Simulation summary

When Cs4KHg3F12 (#229) is calculated with DFT-r2SCAN, the ηQ(Hg) is 0.00, the modulus of the mercury nuclear quadrupole coupling e²Qq/h is 129 MHz and the highest ν_NQR(Hg) is 64.5 MHz.
We ran r²SCAN+rVV10 on AgAlTe2 (#31) and found that its Te a-axis RMS displacement at 298 K is 0.149 Å, its RMS atomic displacement (Te, b axis, 298 K) is 0.130 Å and its square root of the c-axis mean-square displacement (MSD) of Te at 298 K is 0.140 Å.